| formula | theory | average volume per atom [Å³ per atom] |
|---|---|---|
| zincblende Si$_{0.5}$Sn$_{0.5}$ | r2SCAN meta-GGA | 27.2 |